{"compound": "CFLa", "space_group": "C2/m, #12", "method": "DFT-r2SCAN", "ρ × λ (worst axis) [×10⁻¹⁶ Ω m²]": 248}